{"formula": "ordered Ga0.2Al0.8P0.6As0.4", "sg": "Imm2", "case": "(100) facet, 5.9 Å film", "xc": "DFT (PBE)", "VBM depth below vacuum [eV]": 5.46}
{"formula": "cubic boron nitride", "case": "(110) facet, 8.9 Å film", "xc": "LAK", "VBM depth below vacuum [eV]": 6.93}
{"formula": "Ga3Al2P3As2", "sg": "R3m", "case": "(11-20) surface, 5.8 Å film", "xc": "DFT-LDA", "VBM depth below vacuum [eV]": 5.53}
{"formula": "NaI", "sg": "Fm-3m", "case": "(001) surface, 12.8 Å film", "xc": "hybrid DFT (HSE06)", "VBM depth below vacuum [eV]": 6.69, "measured": "NaI (Fm-3m): ionisation energy = 7.3 eV (photoemission threshold)"}